With r2SCAN+U, we obtain for brownmillerite-type Ca2Cr2O5 a ratio of bulk to shear moduli (K/G) of 2.12, a vl of 7.57 km s⁻¹, a vt of 4.08 km s⁻¹, a Debye-averaged speed of sound of 4.55 km s⁻¹, a Debye temperature of 588 K and a minimum lattice thermal conductivity of 1.6 W/(m·K). With r2SCAN+U, we obtain for MnSc2CrO6 (space group P21/c) a stiffness coefficient c11 of 322 GPa, a stiffness coefficient c12 of 152 GPa, a stiffness coefficient c13 of 123 GPa, a stiffness coefficient c22 of 443 GPa, a stiffness coefficient c23 of 126 GPa and a stiffness coefficient c33 of 188 GPa. With r2SCAN meta-GGA, we obtain for Pt2AgSi4 (space group #166) a ΔEf of -0.30 eV per atom. Calculations on Ca2IrCuN (space group #123) with r2SCAN meta-GGA yield an unsigned quadrupole coupling constant (QCC) of Cu of 3.28 MHz, a Cu NQR frequency ν_NQR (highest line) of 1.64 MHz, a nitrogen electric field gradient (Vzz) of -3.33 ×10²¹ V/m², an EFG asymmetry parameter η at the N site of 0.00, an unsigned quadrupole coupling constant (QCC) of N of 1.65 MHz and a N NQR frequency ν_NQR (highest line) of 1.24 MHz. Calculations on NaAgTiCl6 (space group #149) with r2SCAN with spin–orbit coupling yield a r²SCAN bandgap including SOC of 1.18 eV. With r2SCAN+rVV10, we obtain for NH4InBr4 (space group #88) an electron effective mass m* of 0.50 mₑ. With r2SCAN with spin–orbit coupling, we obtain for Ra2CdWO6 (space group #225) a spin splitting of the valence band of 0.00 meV, a coefficient α of the SOC-induced valence-band spin splitting of 0.00 eV Å, a conduction-band spin splitting of 0.00 meV and a conduction-band spin-splitting coefficient α of 0.00 eV Å. Calculations on Ca3Ni2In7 (space group #65) with r2SCAN meta-GGA yield a L* of 86, an a* of 0.00, a b* coordinate in CIELAB colour space of 8 and a CIELAB chroma of 8. With r2SCAN meta-GGA, we obtain for ordered Ta0.8Nb0.2 (space group #87) a product of resistivity and electron mean free path along the least favourable axis of 5.37 ×10⁻¹⁶ Ω m². Calculations on NaEuB12 (space group #225) with r2SCAN meta-GGA yield a per-atom electron population of the occupied Eu(5d) states of 1.3, an EF-referenced center of mass of the occupied Eu 5d partial DOS of -4.73 eV, a per-atom electron population of the occupied Eu(4f) states of 6.6, an EF-referenced center of mass of the occupied Eu 4f partial DOS of -0.67 eV, a per-atom electron population of the occupied B(2p) states of 2.4 and an EF-referenced center of mass of the occupied B 2p partial DOS of -4.06 eV. With r2SCAN meta-GGA, we obtain for UIr2Ge2 (space group #129) a density of states at the Fermi energy including spin-orbit interaction of 0.77 per eV per atom. Calculations on C5H3N3OS (space group #15) with r2SCAN+rVV10 yield a mean Bader charge on carbon atoms of 0.19 e, a mean Bader charge on hydrogen atoms of 0.12 e, a mean Bader charge on oxygen atoms of -1.21 e, a mean Bader charge on nitrogen atoms of -0.14 e and a mean Bader charge on sulfur atoms of 0.33 e. Calculations on Cu3ZnCr8Se16 (space group #160) with r2SCAN meta-GGA yield a μ0M of 0.45 T and a spin polarization ratio at the Fermi level of 64 %. Calculations on (H3O)Cl·5H2O (space group #57) with r2SCAN+rVV10 yield a chlorine electric field gradient (Vzz) of 2.69 ×10²¹ V/m², an EFG asymmetry parameter η at the Cl site of 0.05, an unsigned quadrupole coupling constant (QCC) of Cl of 5.31 MHz and a Cl NQR frequency ν_NQR (highest line) of 2.66 MHz. With r2SCAN meta-GGA, we obtain for Na4Ti5O12 (space group C2/m) an electron mass parallel to the b-axis of 2.1 mₑ, an electron effective mass in a direction tilted 19 degrees from the perpendicular to the ab plane of 19 mₑ and an electron effective mass at 19° from the a axis of 20 mₑ. With r2SCAN meta-GGA, we obtain for Sc4Mg3Hf (space group P4/mmm) a distance between the nearest scandium and hafnium atoms of 3.15 Å and a distance between the nearest scandium and magnesium atoms of 3.18 Å. With r2SCAN meta-GGA, we obtain for HfZr2Pd (space group #123) a reflectivity (450 nm) of 52 %, a reflectivity (550 nm) of 64 %, a reflectivity (633 nm) of 66 % and a reflectivity (650 nm) of 66 %. Calculations on BiIrBr6 (space group #5) with r2SCAN+rVV10 yield a valence-band density-of-states effective mass of 3.5 mₑ, a Nv at room temperature of 1.7e+20 cm^-3 and an energy spacing of the two uppermost valence bands of 0.34 eV. With r2SCAN+U+rVV10, we obtain for CuPdF5 (space group #1) a mean Bader atomic volume of copper of 9.6 Å^3, a mean Bader atomic volume of palladium of 12.4 Å^3 and a mean Bader atomic volume of fluorine of 12.4 Å^3. With r2SCAN meta-GGA, we obtain for V6MoRh (space group Cmmm) an ε2^inter(0.5 eV) of 106, an ε2^inter(0.75 eV) of 73, an ε2^inter(1 eV) of 56, an ε2^inter(1.25 eV) of 50, an ε2^inter(1.5 eV) of 41 and an ε2^inter(2 eV) of 28. With r2SCAN meta-GGA, we obtain for La3Zn2Al9 (space group #71) an ε2^inter(3 eV) of 17 and an ε2^inter(5 eV) of 7.0. With r2SCAN meta-GGA, we obtain for La2Pt4Al3Sn (space group P-4m2) a per-atom electron population of the occupied La(5d) states of 2.0, an EF-referenced center of mass of the occupied La 5d partial DOS of -2.70 eV, a per-atom electron population of the occupied La(4f) states of 0.2, an EF-referenced center of mass of the occupied La 4f partial DOS of -2.12 eV, a per-atom electron population of the occupied Pt(5d) states of 9.0 and an EF-referenced center of mass of the occupied Pt 5d partial DOS of -3.72 eV. Calculations on Li3In3CrCl8 (space group #12) with r2SCAN+U yield a local magnetic moment on Cr of 3.48 μ_B. With r2SCAN meta-GGA, we obtain for natisite-type lithium titanosilicate a band gap pressure coefficient of 18.4 meV/GPa, a theoretical volumetric deformation potential of the energy gap of -1.95 eV, a theoretical volume deformation potential of the minimum direct band gap of -2.59 eV and an incompressibility K of 106 GPa. Calculations on MnPd3Zn2 (space group P4/mmm) with r2SCAN meta-GGA yield a maximum local spin magnetic moment μ_spin within a sphere of 4.14 μ_B. Calculations on Cs2Ti(IO3)6 (space group #148) with r2SCAN meta-GGA yield an electron effective mass m* of 7.30 mₑ. With r2SCAN+U, we obtain for Rb2LiFeF6 (space group #225) a maximum local spin magnetic moment μ_spin within a sphere of 4.09 μ_B. Calculations on Y2Fe3Ga9 (space group #63) with r2SCAN meta-GGA yield a volume of 16.2 Å³ per atom. Calculations on Sr2AuAl7 (space group #115) with r2SCAN meta-GGA yield a plasma energy ħω_p of 4.02 eV, a root-mean-square Fermi velocity of 7.55 ×10⁵ m/s, a figure of merit ρ0λ of 24.6 ×10⁻¹⁶ Ω m², a lowest plasma frequency ωp of 1.60 eV, a maximum plasma frequency of 4.79 eV and a figure of merit ρλ along the optimal transport axis of 17.8 ×10⁻¹⁶ Ω m². Calculations on yttrium(III) fluoride (space group #221) with r2SCAN meta-GGA yield a mean Bader atomic volume of yttrium of 12.6 Å^3 and a mean Bader atomic volume of fluorine of 18.5 Å^3. Calculations on La4PdAu (space group #124) with r2SCAN meta-GGA yield a per-atom electron population of the occupied Au(5d) states of 9.5 and an EF-referenced center of mass of the occupied Au 5d partial DOS of -4.98 eV. Calculations on CaCuAl (space group #62) with r2SCAN meta-GGA yield a stiffness coefficient c44 of 58.2 GPa, a stiffness coefficient c55 of 27.4 GPa and a stiffness coefficient c66 of 35.7 GPa.